formula & space group & case & theory & remark & result \\
\hline
NaAgF$_2$ & Pmma & - & r2SCAN meta-GGA & - & electron effective mass 0.47 m₀ \\
InGaSb$_2$ & P4/mmm & - & DFT-LDA & - & mean atomic volume 25.3 Å3/atom \\
ordered Pb$_2$Cu$_2$Te$_{0.5}$S$_{0.5}$Se$_2$ & P-1 & -1.2% equibiaxial strain in (100) & r2SCAN meta-GGA & - & mean atomic volume 23.6 Å3/atom \\
K3SbO4 & Imm2 & - & HSE06 hybrid DFT & - & electron effective mass 0.51 m₀ \\
MnFeCo$_2$Ni$_4$ & Pmm2 & - & SevenNet-0 (machine-learned potential) & without LO-TO splitting & maximum zone-center phonon frequency (no LO-TO splitting) 271 1/cm \\
Cd$_3$ZnTe$_2$Se$_2$ & Cm & ordering with P1 symmetry, 50% of pairs unlike & Stillinger-Weber (force field) & - & mean atomic volume 29.3 Å3/atom \\
IrCr$_2$SbO$_8$ & Cmmm & - & DFT-LDA & - & DOS near E$_F$ (about ±0.4 eV) 0.290 states/eV per atom; DOS spin polarization near E$_F$ 66.53 %; max. atomic spin moment m$_s$ 2.298 Bohr magnetons \\
TiSnPtSe$_6$ & R3 & - & r2SCAN+D3(BJ) & - & D$_{calc}$ 6.493 g/cm³; mean nearest-neighbor separation 2.542 Å; unit cell dimension a 6.401 Å; lattice parameter c 18.07 Å; mean bond length between the Se site and its 3 nearest neighbours 2.601 Å \\
Zr$_2$N$_2$Te & P6$_3$/mmc & - & SCAN & - & DOS near E$_F$ (about ±0.2 eV) 0.095 states/eV per atom \\
Sr2CuF8 & C2/m & - & r2SCAN meta-GGA & - & mean bond length between the Sr site and its 8 nearest neighbours 2.500 Å \\
Ba3Mn2O7 & Imm2 & - & r2SCAN meta-GGA & - & max. atomic spin moment m$_s$ 2.796 Bohr magnetons \\
CuAgHgSnTe4 & I-4 & +1.5% biaxial strain in the (001) plane & BEEF-vdW & - & strain energy E$_s$ 2.681 meV per atom; average in-plane normal stress (+ tensile, − compressive) 0.860 GPa \\
MnCo7 & Fm-3m & -1% biaxial strain in the (110) plane & PBEsol+DMFT & - & long-time d-shell moment in the paramagnet (maximum over sites) 2.114 Bohr magnetons; largest unscreened (instantaneous) d-shell local moment 2.780 Bohr magnetons \\
Mg$_2$PAs$_3$ & Cmc2$_1$ & - & r2SCAN meta-GGA & - & electron effective mass 0.47 m₀ \\
Cs4Au2SbP & Amm2 & - & r2SCAN meta-GGA & - & theoretical direct gap E$_g$,dir 1.384 eV \\
Ni$_2$Ag$_2$In$_5$Bi & P3m1 & - & PET-OMat-S (machine-learned potential) & - & formation energy 0.00 eV atom⁻¹ \\